Calculated properties

crystal	symmetry	functional	remark	energy of mixing ΔE$_{mix}$ (reference states: PbSe and PbTe, both in space group Fm$\bar{3}$m) [meV per atom]
ordered PbTe$_{0.75}$Se$_{0.25}$	Pm$\bar{3}$m	GGA-PBEsol	doubtful: the cell and its end members may not have kept one structure	23.02